compound & space group & system & theory & remark & result \\
\hline
Y2GeCl2 & R-3m, no. 166 & - & r2SCAN meta-GGA & - & calculated lowest direct band-gap energy E_dir 0.772 eV \\
MnNiSeS3 & Cm, no. 8 & - & r2SCAN+rVV10 & doubtful: it includes the strain energy of another functional's geometry & formation enthalpy -0.55 eV atom⁻¹ \\
CaAl2S4 & I4/m & - & GGA-PBEsol & - & elastic stiffness constant C33 105.8 GPa; elastic stiffness constant C44 10.81 GPa; ν_H 0.216; polycrystalline longitudinal sound velocity 4.471 km/s; transverse acoustic velocity v_T in polycrystalline form 2.689 km/s; Debye temperature from elastic wave velocities 312.4 K \\
ScAg2O4 & I41/a & - & r2SCAN meta-GGA & - & volume per atom 11.6 Å3/atom \\
Ba2LuWO6 & P4/mmm & - & LAK & - & electronic DOS in a window of about ±0.2 eV centered on the Fermi energy 0.197 states/eV per atom \\
Ag7Cd & Fm-3m, no. 225 & at the lattice parameters of Ag7In & N12-SX & - & electronic DOS in a window of about ±0.2 eV centered on the Fermi energy 0.247 states/eV per atom \\
MgZn3TeSe3 & Cm, no. 8 & - & PET-OMAD-S (machine-learned potential) & - & min. optical phonon freq. at Γ (imag. as negative) 45.20 cm⁻¹ \\
MnAu9Co2 & P4/mmm, no. 123 & - & r2SCAN meta-GGA & - & magnetization M 0.70 μB/atom \\